Simulation summary

## AlRe2 in I4/mmm, stoichiometric compound
r2SCAN + transition-state theory with an assumed prefactor results
remark: this method missed its lab check on diffusion in compounds; the path's top is no true saddle, so the barrier is a little low; a lower path may exist
E_a of Re net-transport diffusivity (not tracer) at 300 °C, ⊥ c: 4.84 eV
log10 of the mass-transport (not tracer) diffusion coefficient of Re in cm²/s at 100 °C in the basal plane: -66.0
log10 of the mass-transport (not tracer) diffusion coefficient of Re in cm²/s at 300 °C in the basal plane: -43.2
log10 of the mass-transport (not tracer) diffusion coefficient of Re in cm²/s at 400 °C in the basal plane: -36.8
frequency factor D_0 for net rhenium transport perpendicular to the c axis (not tracer diffusion): 0.3 cm²/s
basal-plane activation volume ΔV* of the net-transport diffusion coefficient of Re (not the tracer coefficient): 1.03 atomic volumes

## amorphous InGaZnO4 of low density (5.24 g/cm³), hydroxyl's O at interstitial H (charge +1)
r2SCAN with a full core hole results
remark: such values missed their lab check; a learned potential made the glass; some sites aren't minima in HSE06; some sites include a lasting rearrangement of the glass
change in centroid energy of an atom's O K-edge absorption on introducing the defect, average of 16 sites: 0.79 eV
lowest value over 16 sites of the oxygen K-edge X-ray absorption centroid shift, referenced to the same atom without the defect: 0.46 eV
shift in the center of gravity of the O K-edge absorption spectrum relative to the same atom in the defect-free structure, highest value among 16 sites: 1.09 eV
1σ scatter of the O K-edge XAS center-of-gravity shift over 16 sites: 0.18 eV
O K-edge absorption centroid shift relative to the same atom without the defect, averaged over the 3 sites coordinated by 1 Ga and 1 Zn: 0.77 eV
O K-edge absorption centroid shift relative to the same atom without the defect, averaged over the 3 sites coordinated by 2 In and 1 Zn: 0.73 eV

## silicon carbide (SiC) in F-43m, (111) coherent twin boundary, rotation-type twin
LDA on r2SCAN geometries results
−eΔφ across the fault, going toward the cation face (φ = electrostatic potential): 0.122 eV

## amorphous mixed oxide of indium, gallium and zinc in the atomic proportions 4:2:3, O atom (bonded to 1 In, 1 Ga and 1 Zn; 2.91 Å from the defect) at an O vacancy (charge 0; the missing O was bonded to 3 In; nearest metals In at 1.6 Å, In at 2.0 Å, In at 2.2 Å, Ga at 3.0 Å and Zn at 3.2 Å)
r²SCAN results
remark: not checked against measurements; a learned potential made the glass; with the core hole its sign may differ
initial-state O 1s binding energy relative to the average for oxygen in the defect-free film: 0.01 eV
initial-state contribution to the O 1s binding energy shift, referenced to the same atom with no defect present: 0.08 eV